HfTi₂Sb(001) slab (Cmcm), t_film = 3.9 Å by MS-PBEl → density of electronic states g(E) within roughly 0.2 eV on either side of the Fermi level 1.661 states/eV per atom
RuNi₂Ga₃(110) slab (P4/mmm), t_film = 8.5 Å by PBEsol → density of electronic states g(E) within roughly 0.2 eV on either side of the Fermi level 0.465 states/eV per atom
SrPtZn(010) slab (Pnma), t_film = 8.9 Å by AM05 (remark: doubtful) → density of electronic states g(E) within roughly 0.2 eV on either side of the Fermi level 0.387 states/eV per atom
BaNi₃(112̄0) slab (R3̄m), t_film = 8.1 Å by LDA → density of electronic states g(E) within roughly 0.2 eV on either side of the Fermi level 1.558 states/eV per atom
ZrAu₂(100) slab (I4/mmm), t_film = 5.3 Å by r2SCAN (remark: doubtful) → density of electronic states g(E) within roughly 0.2 eV on either side of the Fermi level 0.617 states/eV per atom
Mg6Pt5Ag (P2/m), (001) surface, 13.7 Å film by HISS → density of electronic states g(E) within roughly 0.2 eV on either side of the Fermi level 0.226 states/eV per atom
YScPd(001) slab (Pnma), t_film = 8.3 Å by WC → density of electronic states g(E) within roughly 0.2 eV on either side of the Fermi level 1.258 states/eV per atom
RuIr (Pmma), (001) surface, 4.7 Å film by r²SCAN+rVV10 (remark: doubtful) → density of electronic states g(E) within roughly 0.2 eV on either side of the Fermi level 1.047 states/eV per atom
PdAu8 (I4/mmm), (110) surface, 6.1 Å film by WC (remark: doubtful) → density of electronic states g(E) within roughly 0.2 eV on either side of the Fermi level 0.324 states/eV per atom
MnPtGe (P-6m2), (11-20) surface, 6.4 Å film by r2SCAN → density of electronic states g(E) within roughly 0.2 eV on either side of the Fermi level 0.454 states/eV per atom, spin polarisation in the vicinity of the Fermi level -0.10 %, max. atomic spin moment ms 4.140 μ_B
V₄SnC₂Se(112̄0) slab (P6̄m2), t_film = 7.7 Å by HSE06 → density of electronic states g(E) within roughly 0.2 eV on either side of the Fermi level 0.323 states/eV per atom
Pd₂Te₃(101̄0) slab (R3̄), t_film = 8.1 Å by r2SCAN → density of electronic states g(E) within roughly 0.2 eV on either side of the Fermi level 0.523 states/eV per atom
Ru₂O₅ (C2/m) by WC → density of electronic states g(E) within roughly 0.2 eV on either side of the Fermi level 0.395 states/eV per atom
MgZr(101) slab (P4/nmm), t_film = 8.7 Å by r²SCAN+SOC → density of electronic states g(E) within roughly 0.2 eV on either side of the Fermi level 0.957 states/eV per atom
CoNiW2P4 (P-3m1) by PBEsol → density of electronic states g(E) within roughly 0.2 eV on either side of the Fermi level 0.316 states/eV per atom, G_VRH 132.0 GPa, modulus of elasticity (Hill average) 332.4 GPa, stiffness matrix element C11 361.3 GPa, stiffness matrix element C12 154.6 GPa, stiffness matrix element C13 154.3 GPa
SrAg₃Ga(100) slab (I4mm), t_film = 7.0 Å by r²SCAN+SOC → density of electronic states g(E) within roughly 0.2 eV on either side of the Fermi level 0.513 states/eV per atom
TiFeIrGa (F-43m), (110) surface, 6.3 Å film by r2SCAN (remark: doubtful) → density of electronic states g(E) within roughly 0.2 eV on either side of the Fermi level 0.683 states/eV per atom, spin polarisation in the vicinity of the Fermi level -43.72 %, max. atomic spin moment ms 2.713 μ_B
Ta₅Pt(100) slab (C2/m), t_film = 19.3 Å by r²SCAN+SOC → density of electronic states g(E) within roughly 0.2 eV on either side of the Fermi level 0.811 states/eV per atom
Sr2P (R-3m), (11-20) surface, 4.5 Å film by r²SCAN+rVV10 → density of electronic states g(E) within roughly 0.2 eV on either side of the Fermi level 0.577 states/eV per atom
YGa6 (P4/nbm), (101) surface, 9.2 Å film by PBEsol → density of electronic states g(E) within roughly 0.2 eV on either side of the Fermi level 0.425 states/eV per atom
In₃Se₄(010) slab (C2/m), t_film = 9.9 Å by r2SCAN (remark: doubtful: a missing or small moment may come from starting with too little spin, or none) → density of electronic states g(E) within roughly 0.2 eV on either side of the Fermi level 0.098 states/eV per atom
Pd₈Te (I4/mmm) by rVV10 → density of electronic states g(E) within roughly 0.2 eV on either side of the Fermi level 1.057 states/eV per atom
AgAl₇(112̄0) slab (R3̄m), t_film = 7.2 Å by HSEsol → density of electronic states g(E) within roughly 0.2 eV on either side of the Fermi level 0.326 states/eV per atom
CaZn₂AlSi(100) slab (I4̄m2), t_film = 10.0 Å by PBEsol → density of electronic states g(E) within roughly 0.2 eV on either side of the Fermi level 0.402 states/eV per atom